[DFT (PBEsol)] ScBa2BiO6 (P4/mmm), +4.5% biaxial strain in the (001) plane: volume = 15.9 Å³ per atom
[optB88-vdW] GeSi13 (R3m), +2% (0001) biaxial strain: hole mass (harmonic mean over directions) = 0.217 m_e
[DFT-LDA] Sn3HfSe8, atomically thin sheet (remark: doubtful): density of states within about 0.2 eV of the Fermi level = 0.108 states/eV per atom
[SCAN] Nb4NaO5F (P4/mmm): density of states within about 0.4 eV of the Fermi level = 0.196 states/eV per atom
[DFT (PBE)] TaNbCSi (Pmm2): density of states within about 0.2 eV of the Fermi level = 0.562 states/eV per atom, mean Fermi velocity = 2.925 10⁵ m/s
[PBE0@PBE] Ge2SbAsTe5 (P3m1) (remark: doubtful: the step to a band edge, which was taken from another method's bands, may not hold here): computed band gap = 0.87 eV
[MACE-MPA-0 (machine-learned potential)] WMo2Hf3C3N3 (P31m), -1% (0001) biaxial strain: energy relative to the unstrained cell = 3.406 meV/atom, mean in-plane stress, positive in tension = -4.928 GPa
[DFT (PBE)] GaAlInP3 (Cm): formation energy = -0.40 eV per atom